Gd₃MnGaS₇ [P6₃] by r2SCAN shifted to the HSE06 gap => refractive index at 589 nm (across c) 2.65, refractive index at 589 nm (along c) 2.71
Sr₂BiTaO₆ [C2/m] by r2SCAN shifted to the HSE06 gap with spin–orbit coupling => refractive index at 589 nm (along b) 2.30, refractive index at 589 nm (at 24° from c) 2.31, refractive index at 589 nm (at 59° from a) 2.34
Cs₂MgPo₂ [Ibam] by r2SCAN+rVV10 shifted to the HSE06 gap => refractive index at 589 nm (along a) 2.35, refractive index at 589 nm (along b) 2.36, refractive index at 589 nm (along c) 2.43
Sr₂Te₃O₈ [C2/c] by r2SCAN shifted to the HSE06 gap => refractive index at 589 nm (at 44° from a) 1.74, refractive index at 589 nm (along b) 1.75, refractive index at 589 nm (at 38° from c) 1.85
potassium pentafluorotellurate [Pbcm] by r2SCAN shifted to the HSE06 gap => refractive index at 589 nm (along a) 1.50, refractive index at 589 nm (along b) 1.50, refractive index at 589 nm (along c) 1.56
CsHgInF₆ [Imma] by r2SCAN shifted to the HSE06 gap => refractive index at 589 nm (along a) 1.54, refractive index at 589 nm (along b) 1.53, refractive index at 589 nm (along c) 1.53
I-copper tungsten sulfide [I4̄2m] by r2SCAN+rVV10 shifted to the HSE06 gap => refractive index at 589 nm (across c) 3.04, refractive index at 589 nm (along c) 2.68
Li3AgNp2S6 [C2/m] by r2SCAN shifted to the HSE06 gap => refractive index at 589 nm (at 29° from c) 2.63, refractive index at 589 nm (along b) 2.66, refractive index at 589 nm (at 14° from a) 2.76